Calculated properties

LDA predicts that zinc-blende indium nitride (-3% isotropic strain within the (001) plane) has a min. optical phonon freq. at Γ (imag. as negative) of 467.8 1/cm.
PBE gives ordered Cd0.5Zn0.5S in No. 156 (+2.4% isotropic strain within the (0001) plane) a unit cell dimension a of 4.098 Å, a c of 6.509 Å, a density of 4.244 g/cm3, a nearest-neighbor distance averaged over all atoms of 2.428 Å, a shortest Zn nearest-neighbour distance of 2.357 Å and a longest center-to-vertex distance in the Zn coordination polyhedron of 2.460 Å.
GFN1-xTB (tight binding) predicts that In6SbAs2P3 in P31m (+2% biaxial strain in the (0001) plane) has a min. optical phonon freq. at Γ (imag. as negative) of 27.36 1/cm.
PBEsol gives Ru2CoNi in No. 166 (-2.4% isotropic strain within the (11-20) plane) an average DOS within approximately ±0.2 eV of the Fermi level of 1.264 states/eV per atom, a ⟨vF⟩ of 3.595 10⁵ m/s, a DOS spin polarization near EF of -1.98 %, a largest single-site spin moment (m_max) of 0.852 Bohr magnetons, a strain energy per atom of 26.38 meV/atom and a mean in-plane normal stress in the tension-positive convention of -14.80 GPa.
PBE0@PBE gives CaCO3 in Pnma a calculated smallest direct gap of 7.742 eV.
PBE predicts that Li2MgPbGe2 in No. 160 has a ΔHf of -0.17 eV/atom.
LDA gives iron oxychloride (FeOCl) in No. 13 (ε_[100] = -0.5%, uniaxial) a largest single-site spin moment (m_max) of 3.779 Bohr magnetons.
PET-OMat-S (machine-learned potential) gives Na3AsSe4 in No. 114 (biaxially strained by +2.25% in the (001) plane, cell otherwise fixed) a strain energy per atom of 3.435 meV/atom and a mean in-plane normal stress in the tension-positive convention of 0.890 GPa.